Computed values

Al2TiHf3C2 (P3m1, No. 156), (10-10) biaxial strain, ε_∥ = +1.5%, ε_⊥ = 0; PBEsol; electronic DOS in a window of about ±0.2 eV centered on the Fermi energy 0.316 states/eV per atom; strain energy per atom 7.109 meV atom⁻¹; direction-averaged in-plane stress σ_ip (positive for tension) 4.915 GPa